Computed values

Crystal  Case  Theory  Result
VTe₂  two-dimensional structure  SevenNet-l3i5 (machine-learned potential)  average in-plane Young's modulus Y_2D 23.72 N/m
PbSe  two-dimensional structure  PET-MAD-S 1.6 (machine-learned potential)  average in-plane Young's modulus Y_2D 41.25 N/m
MgCl₂  two-dimensional structure  LAK  average in-plane Young's modulus Y_2D 42.29 N/m
InSe  sheet  MACE-MPA-0 (machine-learned potential)  average in-plane Young's modulus Y_2D 47.32 N/m
GaS  two-dimensional structure  DFT-PBEsol  average in-plane Young's modulus Y_2D 81.57 N/m
HfSSe  two-dimensional structure  DFT-PBEsol  average in-plane Young's modulus Y_2D 75.44 N/m
Mo₂S₃Se  two-dimensional structure  Stillinger-Weber (force field)  average in-plane Young's modulus Y_2D 96.77 N/m
GeSe  two-dimensional structure  DFT (LDA)  average in-plane Young's modulus Y_2D 40.70 N/m
Sb  sheet  PET-OMat-S (machine-learned potential)  average in-plane Young's modulus Y_2D 27.19 N/m
MoTe₂  two-dimensional structure  DFT-PBE  average in-plane Young's modulus Y_2D 78.64 N/m
TiS₂  two-dimensional structure  SevenNet-l3i5 (machine-learned potential)  average in-plane Young's modulus Y_2D 65.35 N/m
SnSe  two-dimensional structure  SevenNet-l3i5 (machine-learned potential)  average in-plane Young's modulus Y_2D 22.16 N/m
Ge₂SSe  two-dimensional structure  DFT-PBEsol  average in-plane Young's modulus Y_2D 42.50 N/m
GeBi₂Se₂Te₂  two-dimensional structure  r²SCAN+rVV10  average in-plane Young's modulus Y_2D 78.36 N/m
PbSb₂Te₄  two-dimensional structure  DFT (LDA)  average in-plane Young's modulus Y_2D 83.04 N/m
PbBi2Te4  sheet  DFT (r2SCAN)  average in-plane Young's modulus Y_2D 73.26 N/m
HfTe₂  two-dimensional structure  PET-OMat-S (machine-learned potential)  average in-plane Young's modulus Y_2D 39.16 N/m
As  sheet  PBE+D4  average in-plane Young's modulus Y_2D 37.46 N/m
Fe₂SeTe  two-dimensional structure  DFT-PBEsol  average in-plane Young's modulus Y_2D 69.39 N/m; maximum local spin moment 1.727 μB
B3P2N  sheet  DFT-PBEsol  average in-plane Young's modulus Y_2D 163.7 N/m
GaTe  sheet  DFT (LDA)  average in-plane Young's modulus Y_2D 61.79 N/m
SnSSe  two-dimensional structure  DFT (r2SCAN)  average in-plane Young's modulus Y_2D 69.16 N/m
ScSbSeTe₂  two-dimensional structure  DFT-PBE  average in-plane Young's modulus Y_2D 59.98 N/m
MoSSe  two-dimensional structure  DFT (LDA)  average in-plane Young's modulus Y_2D 126.4 N/m